formula & functional & intrinsic carrier density at 300 K [cm^-3] & intrinsic carrier density at 600 K [cm^-3] & intrinsic carrier density at 900 K [cm^-3] \\
\hline
half-Heusler LiGaSi & HSE06 + SOC & 4.7e+14 & 2.9e+17 & 3.3e+18 \\